First-principles data

compound, symmetry, case, functional, result
B8 BaO, -, started as P63/mmc, PBEsol, cell volume per atom 19.9 A^3/atom
Y2AgAuTe, P-6m2, -, HSE06, wavenumber of the lowest-lying optical phonon at the Brillouin zone centre (negative if imaginary) 46.51 cm⁻¹
Al7As2Sb5, R3m, -1% uniaxial strain along [11-20], r2SCAN, total energy per atom referenced to zero strain 0.798 meV atom⁻¹; applied uniaxial stress (σ > 0 for tension) -0.933 GPa
ZrSi5N8, R-3m, -, AM05, cell volume per atom 9.2 A^3/atom